Computed values

At the PBE0-D3(BJ)//ωB97X-D3(BJ) level, H atom loss from gaseous SnH(NH2)3 to form Sn(NH2)3 (remark: not checked against measurements) shows a BDE at 0 K of 2.81 eV.
According to r2SCAN+rVV10, a freestanding (211)-oriented antipolar Pbca HfO2 thin film with a thickness of 4 cation layers (clean slab, indexed to a 10.0 × 5.2 × 5.0 Å bulk cell) (remark: not checked against measurements) has a mean interplanar spacing of cation planes 1 and 2 over both film surfaces, indexed from each surface inwards of 2.942 Å and a mean interplanar spacing of cation planes 2 and 3 over both film surfaces, indexed from each surface inwards of 2.940 Å.
According to ωB97M-V//ωB97X-D3(BJ), the gas-phase dissociation Te(tBu)F⁻ → TeF + tBu⁻ (remark: not checked against measurements) has a 0 K dissociation energy of 3.24 eV.
At the optB88-vdW//rev-vdW-DF2 level, the reaction SiOC(CH3)(CHC(CH3)(O))* → acac* + Si* on Si-terminated CoSi2(111) (acac: acetylacetonate) (remark: the same calculation in rev-vdW-DF2 missed its lab check) shows a barrier height from the adsorbed reactant to the transition state of 0.74 eV.
At the LC-ωPBE-D3(BJ)/SMD//B3LYP-D4 with no outer waters level, the aqueous conversion of [Zn(C2H7NO)2(H2O)2]²⁺ (octahedral, singlet, ligand bound by 2 alcohol OH and 2 amine N, protonated at coordinated alcohol O ×2) to [Zn(C2H7NO)2(H2O)]²⁺ (trigonal bipyramidal, singlet, ligand bound by 2 alcohol OH and 2 amine N, protonated at coordinated alcohol O ×2) (balanced by liquid water; ligand, in any protonation state: ethanolamine) (remark: not checked against measurements) shows a standard Gibbs free energy change at 25 °C of -4.0 kJ/mol.
At the hybrid DFT (HSE06) level, a C dangling bond (backed by three Si, a C adatom on the hollow site) near the interface of SiO2 on the polar faces of 4H-SiC (model 4) (0.4 Å into a-SiO2 from interface 1, SiO2/4H-SiC(0001) (Si face)) (remark: one site in one model; this method missed its lab check) shows a vertical transition level for charge +1 to 0 above the VBM of 4H-SiC of 0.68 eV, an E(q = 0, geometry of q = +1) − E(q = 0, relaxed geometry) of 0.51 eV, a vertical transition level for charge 0 to +1 above the VBM of 4H-SiC of -0.23 eV, an E(q = +1, geometry of q = 0) − E(q = +1, relaxed geometry) of 0.40 eV and a mass-weighted atomic displacement on charge capture or emission, ΔQ (+1/0) of 1.1 amu^½ Å.
At the r2SCAN+rVV10 level, an adsorbed niobium cluster of 3 atoms on clean TiN(100) (lowest-energy flat-lying configuration) shows a shortest Nb-Nb distance in the cluster of 2.44 Å, a nearest-neighbor distance to a surface N atom of 2.05 Å, a total Bader charge of the cluster of 0.53 e, a sum of the Hirshfeld spin moments of the cluster atoms of 1.3 μB and an E_adh, frozen free-cluster reference (positive = bound) of 8.00 eV.
According to DFT (r2SCAN), H at an interstitial site neighboring H at an interstitial site in cubic yttrium oxide (minimum-energy configuration at every charge state) (remark: not checked against measurements) has a relaxation volume in charge state 0 of 5.3 Å^3, a lowest (most negative or least positive) strain derivative of the formation energy among defect orientations, (001) biaxial tension, q = 0 of -65 meV/%, an upper bound over defect orientations of the formation energy change per unit tensile biaxial strain in the (001) plane, defect charge 0 of -15 meV/%, a strain sensitivity of the defect formation energy under [110] uniaxial tensile stress, signed minimum over orientations (q = 0) of -46 meV/% and a strain derivative of the defect formation energy for uniaxial stress along [110] (tensile strain positive), charge state 0, maximum over defect orientations of -1 meV/%.
At the CCSD(T)//ωB97X-D3(BJ) level, the gas-phase reaction H2O + cyclo[OSiH2OSiH2] → HOSiH2OSiH2OH (second reactant: a molecular model of a siloxane ring of two Si; surface modeled: silica) (remark: not checked against measurements) shows a H(products) − H(reactants) at 298 K of -124.0 kJ/mol.
According to rev-vdW-DF2, CH2C(CH2)N/TaSi2(10-12) (Si-terminated) has a net charge of the adsorbed species by Bader analysis of -2.05 e, an adsorbate-induced work function change, one adsorbate per 1.53 nm² of -0.30 eV and a highest harmonic vibrational frequency of the adsorbate of 3141 cm⁻¹.
At the ωB97M-V without VV10//ωB97X-D3(BJ) level, gaseous IrCp(C2H4)2 (name: (cyclopentadienyl)bis(ethylene)iridium) (remark: not checked against measurements) shows a mean static electronic polarisability of 20.1 Å^3.
At the RPBE//r2SCAN+rVV10 level, the reaction Hf(OtBu)4 → C16H35HfO4* + H* (by C-H scission; Hf(OtBu)4 = tetrakis(tert-butoxo)hafnium) on bare W(110) surface (lateral cell area: 1.48 nm²) (remark: r2SCAN+rVV10 missed its lab check on barriers) shows a reaction barrier from the adsorbed state of 0.51 eV and a transition-state energy relative to the separated reactants of 2.23 eV.
According to DFT (r2SCAN), missing O atom near the interface of amorphous HfO2 with amorphous InGaZnO4 (at a depth of 1.8 Å in amorphous HfO2 from interface 1, 3-fold coordinated by Hf) (remark: one site in one model; shallow levels aren't counted; a lower structure may be missing) has a Fermi-level-independent charge state in the band gap of amorphous InGaZnO4 of 2 e.
According to r2SCAN+rVV10//rev-vdW-DF2, the reaction Al(Me-amd)Cl* → AlCl* + Me-amd* on Al-terminated θ-CuAl2(001) (Me-amd: N,N'-dimethylacetamidinate) (remark: the same calculation in rev-vdW-DF2 missed its lab check; the saddle has no imaginary mode on a rigid slab) has a barrier height from the adsorbed reactant to the transition state of 0.57 eV.
At the DD-PBE0 level, the N_O defect in a-In-Ga-Zn-O with a cation ratio of In:Ga:Zn = 1:1:4 (remark: a learned potential made the glass; not checked against measurements, and a related check on crystals missed) shows a standard deviation of the ε(+1/-1) transition level across defect sites of 0.18 eV and an intersite standard deviation of the height of the (+1/-1) level above the top of the valence band of 0.17 eV.
At the harmonic transition-state theory on rev-vdW-DF2 level, the bimolecular surface step from Al(N(CH3)2)2* + TaCl5* to Al(N(CH3)2)2Cl* + TaCl4* on Al3Ta(110) terminated by Al atoms (remark: this method missed its lab check on barriers; a lower minimum lies just before the saddle) shows a 200 °C forward rate constant per site at unit coverages, log10(k/s⁻¹) of 11.8, a 300 °C forward rate constant per site at unit coverages, log10(k/s⁻¹) of 11.8 and a 400 °C forward rate constant per site at unit coverages, log10(k/s⁻¹) of 11.8.
According to r2SCAN+rVV10, a gain peak (mostly the antisymmetric C-H stretch of CH3 bonded to Si) in the infrared difference spectrum (after less before, reacting groups only, field normal to the surface, 20 cm-1 line width) of the step Si-H* + SiMe3(NMe2) → Si-SiMe3* + HNMe2 on hydrogen-terminated Si0.5Ge0.5(100) (2×1 reconstruction, one hydrogen atom at each end of every dimer) (lateral cell size 1.2 nm²) (remark: one random arrangement of the alloy; the product may have lower forms) has a harmonic normal-mode frequency of 3086 cm⁻¹.
According to ωB97M-V//ωB97X-D3(BJ), gaseous SnH2(NH2)⁻ (anion of: amidodihydridotin) has a ground state multiplicity M of 1.
According to TASK on r2SCAN geometries, cubic SiC (3C, F-43m) doped with 4.5×10²⁰ cm⁻³ As (0.926% of the C sites) (periodic dopants in the neutral charge state, lattice vectors of the r2SCAN-relaxed undoped host, spin-orbit effects omitted) (remark: the same calculation in HSE06 missed its lab check) has a calculated host band gap change from the same number of free electrons alone (jellium countercharge, no dopant atoms) of -0.014 eV, an optical mass of the pristine host at the same free-electron density with compensating jellium of 0.308 m₀ and an unscreened free-carrier plasma energy of the undoped crystal with as many electrons and a uniform neutralising background of 1.42 eV.
At the r2SCAN+SOC + Boltzmann transport with a constant mean free path level, α-Zr (P63/mmc) (r2SCAN structure) (remark: the same calculation in r2SCAN missed its lab check) shows an apparent carrier density 1/(e·abs(⟨RH⟩)) at 295 K of 3.93 ×10²² cm⁻³ and a μ_Hall/ℓ (T = 295 K, MFP ℓ in nm) of 1.10 cm2/V·s.
According to scalar-relativistic r2SCAN, an isolated neutral Kr–Cs atom pair (most stable electronic state found within the spin-unrestricted approach) has a total spin squared ⟨S²⟩ at an interatomic distance of 1.3 Å of 3.76, a total spin squared ⟨S²⟩ at an interatomic distance of 1.4 Å of 0.82, a total spin squared ⟨S²⟩ at an interatomic distance of 1.5 Å of 1.05, a total spin squared ⟨S²⟩ at an interatomic distance of 1.6 Å of 0.75, a total spin squared ⟨S²⟩ at an interatomic distance of 1.8 Å of 0.75 and a total spin squared ⟨S²⟩ at an interatomic distance of 2 Å of 0.75.
At the DFT (PBEsol) level, Ar at an interstitial site in 4H-silicon carbide (P63mc) (lowest-energy structure on the migration pathway) (remark: not checked against measurements) shows a relaxation volume in charge state 0 of 19.2 Å^3.
According to r2SCAN+rVV10, In on Si's site in free-standing monolayer MoSi2N4 (remark: an unsure charge correction; such values missed their lab check) has an ε(-/2-) − Ev of 2.48 eV, an Ec − ε(-/2-) of -0.58 eV and a vacuum-aligned ε(-1/-2) of -2.99 eV.
According to PBE0-D3(BJ)//ωB97X-D3(BJ), electron-impact ion-pair formation from gas-phase SiBrI giving SiI⁺ and Br⁻ (remark: not checked against measurements) has a thermochemical threshold Eth(0 K) of 7.67 eV.
At the DD-RSH-CAM level, N-site Se in aluminum nitride (AlN) shows a nearest-neighbour Se–Al distance, charge state +1 of 2.27 Å, an off-centre displacement of the Se atom at charge +1 of 0.07 Å, a nearest-neighbour Se–Al distance, charge state 0 of 2.28 Å and an off-centre displacement of the Se atom at charge 0 of 0.11 Å.
At the one-shot HSE06 on r2SCAN+rVV10 orbitals and geometries level, a free-standing (112)-oriented anatase TiO2 film (I41/amd, 6 cation layers thick) (1 O replaced by 2 Cl apiece on each surface per 29 Å² cell) (remark: not checked against measurements; one-shot gaps come out too wide in this compound; the k-mesh can miss a band edge) shows an electron affinity averaged over both surfaces of 5.15 eV and a calculated band-gap energy (counting any surface states) of 3.5 eV.
At the DFT (r2SCAN) level, Al on Ta's site in amorphous Ta40W35Si25 (mean over sites) (remark: not checked against measurements; a learned potential made the glass; only 2 sites gave a value; sites were chosen for an easy hop of the host's atom) shows a defect-pair binding energy with a neighbouring V_Ta (positive: attractive, negative: repulsive) of 0.06 eV, a migration energy for exchange with a neighbouring Ta vacancy of 0.10 eV and a difference in vacancy-mediated diffusion activation energy from Ta self-diffusion, taken as barrier difference less vacancy binding energy of -0.89 eV.
At the HSE06 on r2SCAN geometries level, an O atom (bonded to 1 In and 2 Ga; 3.39 Å from the defect) at an O vacancy holding one H (charge +1; as H on metal; the missing O was bonded to 2 In and 2 Ga; nearest metals Ga at 1.8 Å, Ga at 2.1 Å, In at 2.5 Å, In at 2.5 Å and Zn at 3.2 Å) in amorphous In-Ga-Zn-O (In:Ga:Zn = 4:2:3) (remark: such values missed their lab check; a learned potential made the glass) shows a ¹⁷O C_Q of 5.75 MHz.
At the transition-state theory on ωB97M-V//r2SCAN+rVV10 level, the reaction Mo(CO)6 → MoC6O6(NH2)* (in which the surface's Si-N bond parts, with what it took from the surface in brackets) at a full inhibitor layer of pivalic acid (bound by tBuCOOH + NH2* → C5H9O2* + NH3; 3.4 per nm²), less one molecule per cell, on amorphous Si3N4 surface with 4.3 NH2 nm⁻² and 4.3 NH nm⁻² (1.16 nm² periodic slab, gas held at 10 Pa) (remark: not checked against measurements; its edge-sharing tetrahedra may be unusually reactive; one patch of a glass that a learned potential made; the slab has a lower form; with estimated vibrations) shows a log10[k(250 °C)/s⁻¹] for the adsorbed precursor state reacting of -12.3.
At the DFT (LDA) level, a rutile TiO2 supercell (8 formula units) with 1 Ge substituting for Ti ((110) film, -2% biaxial strain, space group C2/m, ideal rutile axes with a ≤ b) (remark: not checked against measurements; for one orientation of the dopants) shows a lattice parameter a of 4.516 Å, a lattice parameter b of 4.516 Å, a lattice constant c of 2.858 Å, a volume per f.u. of 29.12 Å^3 and a greatest deviation of any interaxial angle from 90° of 2.0 degrees.
According to optB88-vdW//r2SCAN+rVV10, the reaction [C2H4O]H* + MoO2Cl2 → [C2H4O]MoO2Cl* + HCl at a full inhibitor layer of ethanol (bound by EtOH → C2H5O* + ½ H2; 4.2 per nm²), less one molecule per cell, on bare Pt(111) (1.67 nm² cell) (remark: not checked against measurements; a higher saddle may lie on the way; a lower path may exist; an unconfirmed saddle) has a transition-state energy relative to the separated reactants of 0.03 eV and a reaction barrier from the adsorbed state of 1.01 eV.
At the rev-vdW-DF2 level, Ru(CH2CHCHCH2)(PhEt) adsorbed on Ru(0001) (PhEt: ethylbenzene) shows an adsorption zero-point energy difference, adsorbed minus free state of -0.15 eV, a net charge of the adsorbed species by Bader analysis of -0.37 e, an adsorbate-induced work function change, one adsorbate per 1.59 nm² of -1.17 eV and a highest harmonic vibrational frequency of the adsorbate of 3087 cm⁻¹.